{"compound": "monoclinic RbKCuBr4", "space_group": "P21", "method": "r²SCAN+rVV10", "site magnetic moment (max.) [Bohr magnetons]": 0.51, "magnetisation μ0M [T]": 0.00, "ferromagnetic stabilization energy relative to the lowest competing magnetic order [meV per magnetic atom]": -1}
{"compound": "tetragonal CaNi5Si3", "space_group": "P4/mmm", "method": "r²SCAN", "volumetric mass density [g cm⁻³]": 5.93, "energy above the lowest-energy combination of other phases [meV/atom]": 40, "E_coh per atom [eV/atom]": 4.93, "DOS(EF) [per eV per atom]": 0.48}
{"compound": "SrPd5", "space_group": "P6/mmm", "method": "r²SCAN", "formation energy from the elements [eV/atom]": -0.38}
{"compound": "MgRhPdSb", "space_group": "F-43m", "system": "no spin", "method": "r²SCAN", "K0 [GPa]": 133}